Simulation summary

rhombohedral IrNi₂MgO₆ (No. 146), at 300 K by r2SCAN+U -> lattice thermal conductivity κL in the a direction 11 W/(m K), κ_lat (b axis) 11 W/(m K), κ_lat (c axis) 11 W/(m K)
monoclinic RbSb₂ (No. 12), at 600 K by r2SCAN+rVV10 -> lattice thermal conductivity κL in the a direction 0.30 W/(m K), κ_lat (b axis) 0.65 W/(m K), κ_lat (c axis) 0.33 W/(m K)
Mo2Se3S (P-6m2), at 600 K by r2SCAN+rVV10 -> lattice thermal conductivity κL in the a direction 30 W/(m K), κ_lat (b axis) 30 W/(m K), κ_lat (c axis) 0.79 W/(m K)
BeZnGe2As4 (I-4), at 300 K by r²SCAN -> κph 28 W/(m K), κL (isotopically pure) 30 W/(m K), κL at 100 nm grain size 9.4 W/(m K), lattice contribution to the thermal diffusivity 16 mm²/s, constant-volume heat capacity 1.76 MJ/(m³ K), mode-heat-capacity-weighted average anharmonic linewidth as a percentage of frequency 0.42